DFT results

compound	space group	system	theory	remark	result
rhombohedral Gd2SeI2	R-3m	-	Boltzmann equation in r2SCAN+rVV10	-	fractional contribution of intermode tunnelling to κ_ph at T = 300 K from the phonon Boltzmann equation in r2SCAN 1.23 %; average phonon linewidth-to-frequency ratio at 300 K from the Boltzmann transport equation with r2SCAN 0.76 %
triclinic Sr2La2MgZr3O12	P1	-	Boltzmann equation in r2SCAN	-	fractional contribution of intermode tunnelling to κ_ph at T = 300 K from the phonon Boltzmann equation in r2SCAN 18.86 %; ratio of maximum to minimum directional lattice thermal conductivity at 300 K from the Boltzmann transport equation with the r2SCAN functional 1.19; minimum principal component of κ_ph(300 K) from the BTE at the r²SCAN level 2.73 W m⁻¹ K⁻¹; average phonon linewidth-to-frequency ratio at 300 K from the Boltzmann transport equation with r2SCAN 3.06 %; r²SCAN-calculated mean κ_ph at 300 K 3.04 W m⁻¹ K⁻¹
orthorhombic ZnGeN2	Pna21	temperature: 300	Boltzmann equation in PET-MAD, on a structure that the potential relaxed and DFT didn't	-	average lattice thermal conductivity at 300 K from the Boltzmann transport equation with a machine-learned potential 68.38 W m⁻¹ K⁻¹; MLIP-BTE lattice thermal conductivity κ_L in the best-conducting direction at 300 K 73.14 W m⁻¹ K⁻¹; phonon thermal conductivity κ_ph in the direction where it is lowest, from the Boltzmann equation with an ML potential at 300 K 64.08 W m⁻¹ K⁻¹; anisotropy factor κ_lat(max)/κ_lat(min) at T = 300 K from the BTE with MLIP force constants 1.14; average lattice thermal conductivity without isotope scattering at 300 K from the Boltzmann transport equation with a machine-learned interatomic potential 74.55 W m⁻¹ K⁻¹; mean frequency-normalised phonon linewidth at 300 K from MLIP-based Boltzmann transport 0.71 %
BaSrCeZrO6	P21	-	r²SCAN	-	B_0 136 GPa
monoclinic Ag2HgGeSe2S2	C2	-	r2SCAN+rVV10	-	atomic volume 24.0 A^3/atom
monoclinic Bi2MnPdO6	C2/c	-	Boltzmann equation in r2SCAN+U	without scattering by spins	r2SCAN+U Boltzmann-transport phonon thermal conductivity anisotropy factor (highest/lowest direction) at T = 300 K 1.18; minimum over directions of the lattice thermal conductivity κ_l at 300 K from Boltzmann transport using r2SCAN with a Hubbard U correction 2.49 W m⁻¹ K⁻¹; κ_l,avg at T = 300 K from r²SCAN+U 2.72 W m⁻¹ K⁻¹
tetragonal Sc3SnO	P4/mbm	-	r2SCAN+rVV10	-	D_calc 5.12 g/cm3; E_hull (compound itself excluded from the hull) 51 meV atom⁻¹; atomisation energy per atom 5.45 eV per atom; Fermi-level density of states 0.62 per eV per atom
TaMn	Pm-3m	-	r2SCAN+DMFT at 600 K with a fixed double counting	with mostly assumed scattering	DMFT-calculated S²/ρ in the PM phase at 600 K 0.0 μW/(cm K²); DMFT electronic thermal conductivity κ_e at 600 K 43.66 W m⁻¹ K⁻¹
trigonal NaSn4Se8	P-3m1	-	r2SCAN+rVV10	-	atomic volume 27.8 A^3/atom
rhombohedral GeSb3Se6(10-17) slab	R3	-	r2SCAN+rVV10	-	surface energy σ 0.27 J m⁻²
Zn4TeSe3	I-42m	-	HSE	-	calculated lowest direct bandgap 2.17 eV; calculated band gap including spin-orbit coupling 1.98 eV; D_calc 5.29 g/cm3; E_hull (compound itself excluded from the hull) 15 meV atom⁻¹
rhombohedral Bi2MgTe4	R-3m	-	derived from AMSET without the carriers' screening of phonons (r2SCAN's bands fitted to HSE06's, with spin-orbit coupling), and from the phonons' Boltzmann equation (r2SCAN+rVV10)	-	ZT_max (n-type, T = 600 K, κ_ph scaled from 300 K) 0.285